Calculated properties

diamond cubic Si [Fd-3m], interstitial Ir, charge 0, spin 1/2, about Cs symmetry, nucleus: Si with 4 Si at 2.35 to 2.37 Å, 3.8 Å from the atom with the most spin, mean of 2 alike
functional: r2SCAN on HSE06 geometries
Voronoi atomic spin population ρ: 0.017 electrons